Simulation summary

According to r²SCAN, Pd9ZnBi2 (P4/mmm) has a n(Bi 6p) per atom summed over filled states of 2.9 and an occupied Bi 6p band centre relative to EF of -4.58 eV.

According to r²SCAN, Sc4CoNi2Rh (R-3m) has a cell volume per atom of 16 Å³ per atom.